Computed values

With r²SCAN+SOC, we obtain for the (11-20) surface of La3ZnIn2 [P-3m1] (8.1 Å film) a WF of 3.31 eV.
Calculations on the (100) face of Pd₅SiZn₂ [Pbam] (8.1 Å thick film) with DFT-r2SCAN yield a WF of 4.46 eV.
Calculations on the (001) face of Fe₃N₂ [Pnma] (11.0 Å thick film) with DFT-r2SCAN yield a WF of 4.53 eV.
Calculations on the (010) face of CN [Pnnm] (7.9 Å thick film) with DFT-r2SCAN (remark: doubtful) yield a WF of 4.35 eV.
Calculations on the (0001) face of BPd₆Y₂ [R3̄m] (4.6 Å thick film) with DFT-r2SCAN yield a WF of 4.17 eV.
Calculations on the (101̄0) face of Al₂Au₄CuMg [R3̄m] (6.4 Å thick film) with HSE12 (remark: doubtful: the cells may differ in a second way, such as a distortion that only some of them made, so their differences needn't come from the stated change) yield a WF of 4.45 eV.
With r²SCAN+rVV10, we obtain for the (110) face of AuTa₃ [P4/mmm] (9.5 Å thick film) a WF of 4.77 eV.
Calculations on the (112̄0) face of C₂GaMn₄Zn [P6̄m2] (5.7 Å thick film) with BEEF-vdW yield a WF of 4.39 eV.
Calculations on the (101̄0) face of CoGa₃Zr₂ [P6₃/mmc] (13.5 Å thick film) with DFT-r2SCAN yield a WF of 3.68 eV.
Calculations on the (100) surface of Nb2Fe [I4/mmm] (4.7 Å film) with DFT-r2SCAN yield a WF of 3.90 eV.
With DFT-PBEsol, we obtain for the (112̄0) face of Au₂BaLaSn₂ [P3̄m1] (9.6 Å thick film) a WF of 3.62 eV.
With HISS, we obtain for a (001) film of Rh4Pd (about 14 Å thick ({110} on the underlying cubic axes)) a WF of 4.73 eV.